DFT results

We ran PBEsol, with HSE06's band energies on InS (R3m) (carriers: electrons) and found that its electron mobility from full matrix elements, along the best axis is 930 cm²/(V s), its electron mobility in the basal plane is 690 cm²/(V s), its electron mobility along c, where the crystal is tetragonal, trigonal or hexagonal is 930 cm²/(V s), its weighted electron mobility, the mobility times the density-of-states mass to the power 3/2 is 59 cm²/(V s), its momentum relaxation time of electrons is 84 fs and its size of the Seebeck coefficient with 10¹⁸ electrons per cm³, by that model is 230 μV/K.
When MgHf₂N₂S₂ (R3̄m) is calculated with rev-vdW-DF2, the volume is 15.1 Å³ per atom.
We ran Boltzmann equation in r2SCAN on Zn3BeS4 (Pmn21) (temperature: 300) and found that its mean lattice thermal conductivity in r2SCAN at 300 K is 17.3 W/(m K), its lattice thermal conductivity in its worst direction at 300 K by the Boltzmann equation in r2SCAN is 17.05 W/(m K), its ratio of the best direction's lattice thermal conductivity to the worst's at 300 K by the Boltzmann equation in r2SCAN is 1.02, its mean width of the phonons, as a share of their frequency, at 300 K by the Boltzmann equation in r2SCAN is 0.75 % and its share of the lattice thermal conductivity that is tunnelling between modes at 300 K by the Boltzmann equation in r2SCAN is 0.79 %.
We ran Boltzmann equation in PET-MAD, on a structure that the potential relaxed and DFT didn't on Na₃AlAs₂ (P2₁/c) (temperature: 300) and found that its mean lattice thermal conductivity at 300 K by the Boltzmann equation in a learned potential is 1.17 W/(m K), its lattice thermal conductivity in its best direction at 300 K by the Boltzmann equation in a learned potential is 1.36 W/(m K), its lattice thermal conductivity in its worst direction at 300 K by the Boltzmann equation in a learned potential is 0.88 W/(m K), its ratio of the best direction's lattice thermal conductivity to the worst's at 300 K by the Boltzmann equation in a learned potential is 1.55, its mean lattice thermal conductivity with one isotope of each element at 300 K by the Boltzmann equation in a learned potential is 1.17 W/(m K) and its mean width of the phonons, as a share of their frequency, at 300 K by the Boltzmann equation in a learned potential is 2.89 %.